DFT results

Formula, Space group, Case, Functional, Result
Sc2Sn3Bi, I41/amd, -, DFT-LDA, "near-Fermi-level density of states (DOS, window half-width ≈ 0.4 eV) 0.481 states/eV per atom"
BRu3Ta, Pm-3m, -, DFT (PBEsol), "near-Fermi-level density of states (DOS, window half-width ≈ 0.4 eV) 0.304 states/eV per atom"
Sc2Pd3Au4, C2/m, -, r2SCAN meta-GGA, "near-Fermi-level density of states (DOS, window half-width ≈ 0.4 eV) 0.439 states/eV per atom"
Co25Pb2, Immm, close pair, DFT (PBEsol), "near-Fermi-level density of states (DOS, window half-width ≈ 0.4 eV) 1.093 states/eV per atom; spin polarization around the Fermi energy -58.82 %; largest atomic spin magnetic moment 1.737 μB"
Ta4MoS3Se7, Cm, "Sb substituting for S (site 1 of 3), 1 in 9", vdW-DF-cx, "near-Fermi-level density of states (DOS, window half-width ≈ 0.4 eV) 0.550 states/eV per atom"
YMn2Si2, I4/mmm, "Mo substituting for Mn, 1 in 10", r2SCAN meta-GGA, "near-Fermi-level density of states (DOS, window half-width ≈ 0.4 eV) 0.558 states/eV per atom; spin polarization around the Fermi energy -13.80 %; net spin magnetisation per cell 21.55 μB; largest atomic spin magnetic moment 2.837 μB"
Hf2InN, R3m, -, DFT (PBEsol), "near-Fermi-level density of states (DOS, window half-width ≈ 0.4 eV) 0.361 states/eV per atom"
A15 Nb3Sn, Pm-3n, "platinum incorporated on the niobium sublattice, substituted fraction x = 1/24", HISS, "near-Fermi-level density of states (DOS, window half-width ≈ 0.4 eV) 0.679 states/eV per atom"
NiRh2Ta, I4/mmm, "neutral nickel-site vacancy, periodic cell with 32 atoms", DFT (PBEsol), "near-Fermi-level density of states (DOS, window half-width ≈ 0.4 eV) 0.977 states/eV per atom"
Nb3VW3, Cm, -, DFT (PBEsol), "near-Fermi-level density of states (DOS, window half-width ≈ 0.4 eV) 0.852 states/eV per atom; energy of mixing ΔE_mix (reference states: V4W3 and Nb4W3, both in space group R-3m) 22.49 meV atom⁻¹"
VTaC2, P4mm, "neutral V-on-Ta antisite (site 2 of 3), 48-atom cell", rev-vdW-DF2, "near-Fermi-level density of states (DOS, window half-width ≈ 0.4 eV) 0.461 states/eV per atom"
As2LaRhRu, I-4m2, "neutral interstitial ruthenium, periodic cell with 25 atoms", HISS, "near-Fermi-level density of states (DOS, window half-width ≈ 0.4 eV) 0.349 states/eV per atom"
Ca3NTe, Pm-3m, "neutral calcium-site vacancy, periodic cell with 40 atoms", LAK, "near-Fermi-level density of states (DOS, window half-width ≈ 0.4 eV) 0.276 states/eV per atom"
Si6V2W, C222, "neutral tungsten-site vacancy, periodic cell with 36 atoms", DFT-LDA, "near-Fermi-level density of states (DOS, window half-width ≈ 0.4 eV) 0.410 states/eV per atom"
Ga2La2Ni3, P21/m, -, HISS, "near-Fermi-level density of states (DOS, window half-width ≈ 0.4 eV) 0.465 states/eV per atom"
Ta5CrC6, P-1, "neutral C interstitial, 36-atom cell", HSE06 hybrid DFT, "near-Fermi-level density of states (DOS, window half-width ≈ 0.4 eV) 0.218 states/eV per atom; spin polarization around the Fermi energy -2.26 %; net spin magnetisation per cell 7.335 μB; largest atomic spin magnetic moment 2.588 μB"
Bi2Cu2InO4Se2, I4/mmm, -, vdW-DF3-opt1, "near-Fermi-level density of states (DOS, window half-width ≈ 0.4 eV) 0.273 states/eV per atom"
HfMoPdTi, P4mm, -, MS-PBEl, "near-Fermi-level density of states (DOS, window half-width ≈ 0.4 eV) 0.686 states/eV per atom"
Cu4Ni3, I4/mmm, -, OFR2, "near-Fermi-level density of states (DOS, window half-width ≈ 0.4 eV) 0.887 states/eV per atom; spin polarization around the Fermi energy -29.55 %; largest atomic spin magnetic moment 0.486 μB"
Ir2RhVY2, C2/m, -, r2SCAN meta-GGA, "near-Fermi-level density of states (DOS, window half-width ≈ 0.4 eV) 0.559 states/eV per atom; energy of mixing ΔE_mix (reference states: Y2VIr3 and Y2VRh3, both in space group R-3m) -5.195 meV atom⁻¹"
In5Ti2, P4/mbm, -, r2SCAN meta-GGA, "near-Fermi-level density of states (DOS, window half-width ≈ 0.4 eV) 0.629 states/eV per atom"
Hf2MoN2Ti, Amm2, -, rev-vdW-DF2, "near-Fermi-level density of states (DOS, window half-width ≈ 0.4 eV) 0.554 states/eV per atom"
VW2MoSi8, P4/mmm, -, vdW-DF3-opt1, "near-Fermi-level density of states (DOS, window half-width ≈ 0.4 eV) 0.237 states/eV per atom"
Fe2Ni3Pd3, Pmmm, "neutral nickel antisite on the palladium site (next to 4 Fe, 6 Ni and 2 Pd), periodic cell with 32 atoms", DFT (PBEsol), "near-Fermi-level density of states (DOS, window half-width ≈ 0.4 eV) 0.919 states/eV per atom; spin polarization around the Fermi energy -60.68 %; net spin magnetisation per cell 37.16 μB; largest atomic spin magnetic moment 3.127 μB"